Simulation summary

DFT-PBE gives Y6AlGaN8 (space group C2/m) an E_form of -1.3 eV/atom.

DFT-PBE predicts that lithium aluminum hydride (LiAlH4) (space group P-43m) (biaxial ε_∥ = +0.75%, (110) plane) has an E_strained − E_unstrained of 0.163 meV per atom and a mean in-plane stress (negative in compression) of 0.286 GPa.

MEAM (force field) predicts that CoCu (space group P63/mmc) (+0.8% uniaxial strain along [1-100]) has an E_strained − E_unstrained of 0.425 meV per atom and a uniaxial stress (tension positive) of 1.480 GPa.

BLYP gives PbHfSi2O8 (space group Imm2) a calculated E_g of 1.3 eV.